crystal; space group; theory; remark; direct absorption edge (α = 1 μm⁻¹) [eV]; calculated optical absorption onset relative to E_g [eV]; direct absorption edge (α = 10 μm⁻¹) [eV]; direct absorption coefficient at 589 nm [per μm]; photovoltaic efficiency limit of a 0.5 μm film from direct optical transitions [%]
RaPaO2N; P4/mmm; r2SCAN shifted to the HSE06 gap; -; 3.99; 0.66; 4.57; 0.00; 0.1
C30H22; P-1; r2SCAN+rVV10 shifted to the HSE06 gap; -; 3.90; 0.08; 3.90; 0.00; 0.1
CoPa2SnO8; Cmmm; r2SCAN+U shifted to the HSE06 gap; -; 4.43; 0.21; 4.96; 0.00; 0.0
PbInCrF6; P-31c; r2SCAN+U shifted to the HSE06 gap; -; 3.15; 0.03; 3.50; 0.00; 3.0
Rb2NpCl2F4; C2/m; r2SCAN+rVV10 shifted to the HSE06 gap; -; 6.13; 2.06; 6.71; 0.00; 0.0
CsPmIn2Br6; R3; r2SCAN+rVV10 shifted to the HSE06 gap; 4f levels left out; 4.01; 0.23; 4.01; 0.00; 0.0
CaMgSc4S8; R3m; r2SCAN shifted to the HSE06 gap; -; 3.38; 0.22; 3.55; 0.00; 2.0
TlLuBeF6; P21/m; r2SCAN shifted to the HSE06 gap + spin-orbit coupling; -; 6.39; 0.14; 6.39; 0.00; 0.0
C26H20N4O18Tb2; P-1; r2SCAN+rVV10 shifted to the HSE06 gap; 4f levels left out; 4.44; 0.03; 4.50; 0.00; 0.0
Cs3ScS3; C2/m; r2SCAN+rVV10 shifted to the HSE06 gap; -; 3.96; 0.40; 4.40; 0.00; 0.2
C16H20NiO10; P-1; r2SCAN+rVV10 shifted to the HSE06 gap; -; 3.82; 0.23; 3.87; 0.00; 0.2
K3Tl3MnBr8; R-3m; r2SCAN+U+rVV10 shifted to the HSE06 gap; -; 4.45; 0.15; 4.77; 0.00; 0.0
C11H19NO; P21; r2SCAN+rVV10 shifted to the HSE06 gap; -; 5.55; 0.05; 5.85; 0.00; 0.0
Mg2CoI6; P-31m; r2SCAN+U+rVV10 shifted to the HSE06 gap; -; 3.04; 0.10; 3.47; 0.00; 4.2
Bi6ZnO4(AsO4)4; P1; r2SCAN shifted to the HSE06 gap + spin-orbit coupling; -; 4.28; 0.09; 4.54; 0.00; 0.0
BaMgCdCl6; P-31c; r2SCAN+rVV10 shifted to the HSE06 gap; -; 6.08; 0.23; 6.36; 0.00; 0.0
K3Ca2OsO6; C2/m; r2SCAN shifted to the HSE06 gap; -; 3.07; 0.09; 3.17; 0.00; 2.4
γ-calcium sulphate; P6222; r2SCAN shifted to the HSE06 gap; -; 8.51; 0.90; 8.98; 0.00; 0.0
NaCoZr2F11; C2/m; r2SCAN+U shifted to the HSE06 gap; -; 5.84; 0.68; 8.60; 0.00; 0.0
Rb3Ba2PuO6; C2/m; r2SCAN shifted to the HSE06 gap; -; 3.75; 0.70; 5.09; 0.00; 0.4
BaPbBr2F2; P4mm; r2SCAN shifted to the HSE06 gap; -; 4.40; 0.09; 5.16; 0.00; 0.0
PbInIO6; P312; r2SCAN shifted to the HSE06 gap; -; 3.44; 0.38; 3.77; 0.00; 1.3
C12H14CuN4O4; P21; r2SCAN+rVV10 shifted to the HSE06 gap; -; 4.00; 0.08; 5.26; 0.00; 0.0
Li4PbO4; Cmcm; r2SCAN shifted to the HSE06 gap; -; 3.03; 0.03; 3.41; 0.00; 4.2